Computed values

Q: What does PBE0-D3(BJ)//ωB97X-D3(BJ) give for the gas-phase dissociative ionization e⁻ + Hdmpd → (CH3)2CCHC(CH2)2 + H⁺ + 2 e⁻ (parent molecule: 2,4-dimethyl-1,3-pentadiene)?
A: The thermodynamic energy threshold E_thr at 0 K is 17.24 eV.